Computed values

crystal	case	method	remark	oxygen-17 quadrupolar coupling C_Q [MHz]	ηQ
low-density a-InGaZnO₄ (ρ = 5.24 g/cm³)	O atom (of a hydroxyl; neighbours In at 2.14 Å (which has 6 O), In at 2.17 Å (5 O); H at 0.967 Å; 0.97 Å from the defect) at interstitial H (charge +1; as a hydroxyl; nearest metals In at 2.6 Å, In at 2.7 Å, Ga at 3.0 Å, Ga at 3.1 Å and Zn at 3.1 Å)	r²SCAN	such values missed their lab check; a learned potential made the glass	-7.12	0.18